DFT results

## m-HfO2(-111) fluorinated to 18.3 F per nm², reaction Hf(C2H5)2* + 2 F* → Hf vacancy + HfF2(C2H5)2(g) at a top Hf atom (originally bonded to 6 F; already out on the surface, 6.3 Å from its lattice site), in a rebuilt form of the surface, 1.31 nm² cell
RPBE//r2SCAN+rVV10 results
remark: not checked against measurements; the surface has many rebuilt forms, and lower ones may exist; the surface is metastable, as it has a lower form
energy required for desorption of the etch product: 0.50 eV